{"compound": "gaseous Ta(NtBu)(NH2)", "system": "name: amido(tert-butylimido)tantalum", "method": "ωB97M-V//ωB97X-D3(BJ)", "Ta 5d character of the excess-electron orbital in the relaxed anion [%]": 80, "Ta 6s character of the excess-electron orbital in the relaxed anion [%]": 10, "excess-electron orbital weight outside the occupied free-atom shells (relaxed anion) [%]": 5}